Simulation summary

formula & symmetry & case & functional & result \\
\hline
Ba₃Sn₂PbO₉ & P3̄m1, trigonal & - & HSE06 & calculated Eg 1.48 eV \\
PbO (lead monoxide) & I4/m, tetragonal & shear strain of +3.6% between the [100] and [001] directions & r²SCAN+rVV10 & energy difference ΔE with respect to the unstrained lattice 0.108 meV atom⁻¹; shear stress τ 0.043 GPa \\